Computed values

compound & case & method & remark & energy of the transition state with respect to the separated reactants [eV] & change in transition-state energy on inhibition, inhibited minus uninhibited, most favourable site on each surface [eV] & ΔE_rxn (separated reactants → adsorbed products) [eV] \\
\hline
bare W(110) & reaction Zr(NMe2)4 → C8H23N4Zr* + H* (by C-H scission; Zr(NMe2)4 = tetrakis(dimethylamido)zirconium) at a full inhibitor layer of aniline (bound by aniline → C6H6N* + ½ H2; 2.0 per nm²), 1.48 nm² cell & optB88-vdW//r2SCAN+rVV10 & not checked against measurements & -0.49 & 2.60 & -1.33 \\